We ran optPBE-vdW on Pb2CdO2I2 (space group C2/m) and found that its volume is 27 Å3/atom.